Simulation summary

the gas-phase oxidative addition Rh(EtCp)(CO) + HF → RhH(EtCp)F(CO) was studied in transition-state theory with Eckart tunneling on PW6B95-D3(BJ)//ωB97X-D3(BJ) (remark: the same calculation in ωB97M-V missed its lab check on rates; may be far slower at low pressure), where its log10 of the rate constant in cm³ molecule⁻¹ s⁻¹ (100 °C, high-pressure limit) equals -15.7, its log10 of the rate constant in cm³ molecule⁻¹ s⁻¹ (200 °C, high-pressure limit) equals -15.2, its log10 of the rate constant in cm³ molecule⁻¹ s⁻¹ (300 °C, high-pressure limit) equals -14.9 and its log10 of the rate constant in cm³ molecule⁻¹ s⁻¹ (400 °C, high-pressure limit) equals -14.7. the abstraction IrH(PF3)4(g) + H(g) → Ir(PF3)4(g) + H2(g) was studied in transition-state theory with Eckart tunneling on r2SCAN-D4//ωB97X-D3(BJ) (remark: not checked against measurements; strong spin-orbit coupling is left out), where its log10 of the rate constant in cm³ molecule⁻¹ s⁻¹ (100 °C, high-pressure limit) equals -9.2, its log10 of the rate constant in cm³ molecule⁻¹ s⁻¹ (200 °C, high-pressure limit) equals -9.4, its log10 of the rate constant in cm³ molecule⁻¹ s⁻¹ (300 °C, high-pressure limit) equals -9.6 and its log10 of the rate constant in cm³ molecule⁻¹ s⁻¹ (400 °C, high-pressure limit) equals -9.7. Within transition-state theory with Eckart tunneling on ωB97M-V//ωB97X-D3(BJ), the gas-phase protolysis SiH(N(CH3)2)3 + CH3SH → SiH(N(CH3)2)2(SCH3) + HN(CH3)2 (remark: this method missed its lab check on rates; part of the path wasn't followed, so the barrier may be higher) is found to have a log10 of the rate constant in cm³ molecule⁻¹ s⁻¹ (100 °C, high-pressure limit) of -25.7, a log10 of the rate constant in cm³ molecule⁻¹ s⁻¹ (200 °C, high-pressure limit) of -23.5, a log10 of the rate constant in cm³ molecule⁻¹ s⁻¹ (300 °C, high-pressure limit) of -22.1 and a log10 of the rate constant in cm³ molecule⁻¹ s⁻¹ (400 °C, high-pressure limit) of -21.0. Within transition-state theory with Eckart tunneling on r2SCAN-D4//ωB97X-D3(BJ), the gas-phase protolysis NiCp2 + CH3SH → Ni(CH3S)Cp + CpH (remark: the same calculation in ωB97M-V missed its lab check on rates) is found to have a log10 of the rate constant in cm³ molecule⁻¹ s⁻¹ (100 °C, high-pressure limit) of -20.5, a log10 of the rate constant in cm³ molecule⁻¹ s⁻¹ (200 °C, high-pressure limit) of -19.0, a log10 of the rate constant in cm³ molecule⁻¹ s⁻¹ (300 °C, high-pressure limit) of -18.0 and a log10 of the rate constant in cm³ molecule⁻¹ s⁻¹ (400 °C, high-pressure limit) of -17.3.